Computed values

[r²SCAN+rVV10] K₃AuSn₄ (Pmmn, orthorhombic): average volume per atom = 35.2 Å³ per atom
[r²SCAN] Mn₄Ta₂O₉ (P3̄c1, trigonal): average volume per atom = 11.6 Å³ per atom
[r²SCAN] Cr₂Mn₃Ga (P4/mmm, tetragonal): average volume per atom = 14.4 Å³ per atom
[r²SCAN+rVV10] TlGa(SeO₄)₂ (P321, trigonal): average volume per atom = 14.8 Å³ per atom
[r²SCAN+rVV10] InSb₂Se (C2/m, monoclinic): average volume per atom = 31.2 Å³ per atom
[r²SCAN] Ti₄TaAl₃ (P4/mmm, tetragonal): average volume per atom = 16.4 Å³ per atom
[r²SCAN] Sc2OSe2 (Pnma): average volume per atom = 18.7 Å³ per atom
[r²SCAN] Sc₅Co₄Ag (P4/mmm, tetragonal): average volume per atom = 16.4 Å³ per atom